PbH2F4 (space group #70) was studied in r²SCAN shifted to the HSE06 gap+SOC, where its refractive index n_a at 589 nm equals 1.63, its refractive index along the b axis at 589 nm equals 1.62 and its refractive index along the c axis at 589 nm equals 1.59.
Zr2ON2 (space group #12) was studied in r²SCAN, where its ΔE_hull equals 89 meV per atom, its E_coh equals 7.08 eV atom⁻¹ and its theoretical density equals 5.35 g/cm^3.
Within r²SCAN, Ga3Zn4PdY2 (space group #115) is found to have a hyperbolic bandwidth of 0.00 eV and an average interband contribution to Im(ε) in the 800–2500 nm range of 33.
PtCo4V (space group #191) was studied in r²SCAN, where its EFG tensor eigenvalue V_zz for V equals -2.00 ×10²¹ V/m², its vanadium electric field gradient (EFG) asymmetry parameter equals 0.00, its V NQCC (absolute value) equals 2.51 MHz, its highest zero-field quadrupole resonance frequency of the V nuclei equals 0.539 MHz, its EFG tensor eigenvalue V_zz for Co equals 3.39 ×10²¹ V/m² and its cobalt electric field gradient (EFG) asymmetry parameter equals 0.00.
Pd3MgSc4 (space group #123) was studied in r²SCAN, where its shear elastic modulus equals 35.3 GPa, its Young's modulus equals 94.3 GPa, its negative ratio of transverse to axial strain equals 0.34, its theoretical density equals 5.79 g/cm^3, its modulus of hydrostatic compression equals 96.2 GPa and its Ranganathan–Ostoja-Starzewski anisotropy index equals 0.28.
Within r²SCAN+U, MgMn2WO6 (space group P21/c) is found to have a ΔE_hull of 22 meV per atom and a theoretical density of 6.41 g/cm^3.
Within r²SCAN, In2IrY (space group #63) is found to have a resistivity–mean free path product along the worst axis of 17.7 ×10⁻¹⁶ Ω m².
Within r²SCAN, RuNi2Ta (space group #139) is found to have a mean Bader atomic volume of tantalum of 12.5 Å^3, a mean Bader atomic volume of nickel of 11.8 Å^3 and a mean Bader atomic volume of ruthenium of 15.7 Å^3.
CrAg2Br6 (space group #2) was studied in HSE06, where its maximum absolute site-projected moment within Cr spheres equals 2.94 μB, its maximum absolute site-projected moment within Ag spheres equals 0.15 μB and its maximum absolute site-projected moment within Br spheres equals 0.13 μB.
Within r²SCAN+U, CsWP2O8 (space group #12) is found to have a Θ_CW of 1.1 K.
Within r²SCAN+rVV10 shifted to the HSE06 gap, ordered BaI1.5Br0.5 (space group #12) is found to have a static refractive index n(0) of 1.85, an optical dielectric constant of 3.44, a RI at 589 nm of 1.90, a Δn(λ → ∞) of 0.018, a birefringence (λ = 589 nm) of 0.019 and an Abbe coefficient of 26.
Within r²SCAN+U, Fe2ZnBa3O9 (space group #164) is found to have a shear elastic modulus of 67.3 GPa, a Young's modulus of 172 GPa, a negative ratio of transverse to axial strain of 0.28, a theoretical density of 6.47 g/cm^3, a modulus of hydrostatic compression of 128 GPa and a Ranganathan–Ostoja-Starzewski anisotropy index of 0.83.
Ga10FeLa2 (space group #139) was studied in r²SCAN, where its stiffness matrix element C11 equals 116 GPa, its stiffness matrix element C12 equals 50.6 GPa, its stiffness matrix element C13 equals 59.9 GPa, its stiffness matrix element C33 equals 133 GPa, its stiffness matrix element C44 equals 41.0 GPa and its stiffness matrix element C66 equals 27.0 GPa.
Hf2Te (space group #12) was studied in r²SCAN, where its bulk modulus K equals 85 GPa.
PaBi2Cs2Te6 (space group #12) was studied in r²SCAN+rVV10, where its average electron effective mass equals 2.50 m₀.
Within r²SCAN+rVV10, BaPd2As (space group I41/amd) is found to have a stiffness matrix element C11 of 115 GPa, a stiffness matrix element C12 of 29.2 GPa, a stiffness matrix element C13 of 51.0 GPa, a stiffness matrix element C33 of 179 GPa, a stiffness matrix element C44 of 6.7 GPa and a stiffness matrix element C66 of 10.8 GPa.
Within r²SCAN, SrMg7Al5 (space group Imm2) is found to have an orbital-resolved DOS at E_F for Sr 4d (eV⁻¹ per Sr atom) of 0.50 and an orbital-resolved DOS at E_F for Al 3p (eV⁻¹ per Al atom) of 0.37.
CuNi4Hf (space group #216) was studied in r²SCAN, where its bulk modulus K equals 202 GPa.
Within r²SCAN+U, NbULi2O6 (space group #14) is found to have a formation energy per atom of -2.98 eV atom⁻¹.
Within r²SCAN+U+rVV10, VPuInCl6 (space group #163) is found to have a formation energy per atom of -1.77 eV atom⁻¹.
LaAgKCl5 (space group #15) was studied in r²SCAN+rVV10, where its mean atomic volume equals 30.6 Å³/atom.
Within r²SCAN+U, SrFeSnP3O12 (space group #148) is found to have an EFG tensor eigenvalue V_zz for Fe of -0.58 ×10²¹ V/m², an iron electric field gradient (EFG) asymmetry parameter of 0.00, an EFG tensor eigenvalue V_zz for Sn of -0.68 ×10²¹ V/m², a tin electric field gradient (EFG) asymmetry parameter of 0.00, an EFG tensor eigenvalue V_zz for P of -2.07 ×10²¹ V/m² and a phosphorus electric field gradient (EFG) asymmetry parameter of 0.93.
Within r²SCAN, Ru2PtBa6O12Cl2 (space group #164) is found to have a ΔE to next VB (same spin) of 0.01 eV.
Within r²SCAN, Zn5ZrSc2 (space group #139) is found to have a bulk modulus K of 93 GPa.
Within r²SCAN+rVV10, NpPb2CsCl8 (space group #2) is found to have a hole effective density of states (Nv) at 300 K of 9.1e+20 per cm³, a ΔE to next VB (same spin) of 0.07 eV and an energy spacing ΔE between the α- and β-spin valence-band tops of 2.14 eV.
Zn3Rh (space group #194) was studied in r²SCAN, where its mean atomic volume equals 13.4 Å³/atom.
RhPt3Ge4 (space group Pm) was studied in r²SCAN, where its plasma frequency equals 3.88 eV, its v_F,rms equals 5.86 ×10⁵ m/s, its λ × ρ_0 equals 20.7 ×10⁻¹⁶ Ω m², its ħω_p,min equals 3.51 eV, its maximum plasma frequency equals 4.50 eV and its ρλ product along the best axis equals 17.4 ×10⁻¹⁶ Ω m².
HgNaFrSe2 (space group #67) was studied in r²SCAN+rVV10, where its mean Bader atomic volume of francium equals 43.8 Å^3, its mean Bader atomic volume of sodium equals 10.1 Å^3, its mean Bader atomic volume of mercury equals 29.7 Å^3 and its mean Bader atomic volume of selenium equals 41.4 Å^3.
Within r²SCAN+rVV10, C18H14BrNO2 (space group #2) is found to have a formation energy per atom of -0.06 eV atom⁻¹.
CaGe(BO3)2 (space group R-3) was studied in r²SCAN shifted to the HSE06 gap, where its refractive index at 589 nm (E ⊥ c) equals 1.77 and its refractive index along the c axis at 589 nm equals 1.69.
AlFeTb3S7 (space group #173) was studied in HSE06 (remark: 4f levels left out), where its calculated energy band gap equals 2.49 eV.
NaTlRaO3 (space group C2/c) was studied in r²SCAN, where its 6s orbital population per Tl atom (occupied states) equals 0.9, its centre of gravity of the occupied Tl 6s states with respect to the top of the valence band equals -5.01 eV, its 6p orbital population per Tl atom (occupied states) equals 0.9, its centre of gravity of the occupied Tl 6p states with respect to the top of the valence band equals -2.41 eV, its 2p orbital population per O atom (occupied states) equals 5.1 and its centre of gravity of the occupied O 2p states with respect to the top of the valence band equals -1.31 eV.